Calculated properties

GaN (gallium mononitride), Fe-N pair (Fe(Ga)–N(i)), charge -1, Cs symmetry, local vibrational mode: the highest of 3, mainly a stretch of N-N by HSE06 at r²SCAN's lattice -> harmonic vibrational wavenumber 1213 cm^-1